DFT results

Al1 Ga1 O6 Sc2 in P-6m2 / MACE-MPA-0 (machine-learned potential) / bulk elastic modulus: 176 GPa